Calculations on an F atom (bonded to 2 Al of the surface) of reacted XeF2 (split into Xe (with no bond to the surface) and 2 × F (on Al)) on a-Al2O3 (7.2 F/nm²) (areal coverage of 0.90 per square nanometer) with PBEsol ΔSCF on r2SCAN+rVV10 geometries (remark: not checked against measurements; one small patch, and a learned potential made the glass; the surface is metastable, as it has a lower form; other products may be lower) yield a core-level F 1s binding-energy shift (relative to F bonded to Xe in gaseous XeF2) of 3.23 eV.